Computed values

Experimentally, B2O3 (phase not stated) has a mean surface energy of 0.096 J/m² (solid). With DFT (r2SCAN), we obtain for the (10-1) face of B2O3 (No. 9) a specific surface energy of 0.61 J/m². With r²SCAN+rVV10, we obtain for the (130) surface of Cu2GaAl3P2Se4 (C2) a specific surface energy of 0.77 J/m². With DFT (r2SCAN), we obtain for the (11-1) face of lithium vanadium arsenide LiV7As8 (No. 12) a specific surface energy of 1.32 J/m². With r²SCAN+U, we obtain for the (001) face of SrErCuFeO5 (No. 99) (remark: may be polar) a specific surface energy of 1.36 J/m². Calculations on the (110) face of TiNbAsSe (No. 26) with DFT (PBEsol) yield a specific surface energy of 1.33 J/m². Calculations on the (10-14) face of LiLa3HfTiO9 (No. 158) with DFT (r2SCAN) yield a specific surface energy of 1.15 J/m². With DFT (r2SCAN), we obtain for the (104) face of silver gold selenide AgAuSe2 (No. 131) (remark: perhaps lowered by a distortion) a specific surface energy of 0.41 J/m². Calculations on the (311) face of Fe-Rh compound Fe3Rh4 (No. 12) with DFT (r2SCAN) yield a specific surface energy of 2.17 J/m². With DFT (r2SCAN), we obtain for the (331) face of Y-Mg-Cu compound YMgCu4 (No. 216) a specific surface energy of 1.50 J/m². With DFT (r2SCAN), we obtain for the (112) face of Hf-Ti-Mn-Zn compound HfTi2Mn8Zn (No. 8) a specific surface energy of 1.97 J/m². Calculations on the (100) face of sodium lithium cadmium germanide NaLiCdGe (No. 62) with DFT (r2SCAN) yield a specific surface energy of 0.33 J/m². Calculations on the (331) face of Ti-Cr-Mn compound Ti2CrMn (No. 225) with DFT (r2SCAN) yield a specific surface energy of 2.18 J/m².